Formula; Symmetry; Theory; Result
PTaTi; Pnma; r²SCAN; "elastic constant C44 123 GPa; elastic constant C55 85.5 GPa; elastic constant C66 137 GPa"
TiPdSi; Pnma; r²SCAN; "ε2 at 3 eV excluding the intraband (Drude) term 12; ε2 at 5 eV excluding the intraband (Drude) term 9.5"
LiS2Tl; I-42d; r²SCAN; "avg. Bader vol. (Li) 3.6 Å³; avg. Bader vol. (Tl) 24.3 Å³; avg. Bader vol. (S) 33.6 Å³"
Al2SnY5; I4/mcm; r²SCAN; formation enthalpy -0.5 eV atom⁻¹
FeHf3; Immm; r²SCAN; ρλ along the worst axis 33.1 ×10⁻¹⁶ Ω m²
Mo2Ni3O11Te; C2/m; r2SCAN+U; valence-band separation Ev1 − Ev2 within the VBM spin channel 0.03 eV
CsYbAlTe3; Cmcm; r2SCAN+rVV10; "ε2 at 0.5 eV excluding the intraband (Drude) term 1.9; ε2 at 0.75 eV excluding the intraband (Drude) term 1.5; ε2 at 1 eV excluding the intraband (Drude) term 0.78; ε2 at 1.25 eV excluding the intraband (Drude) term 1.5; ε2 at 1.5 eV excluding the intraband (Drude) term 1.5; ε2 at 2 eV excluding the intraband (Drude) term 1.1"
Ag2Br3Cs3I2; I4/mmm; r2SCAN+rVV10; effective hole mass parallel to the ab plane 0.39 m0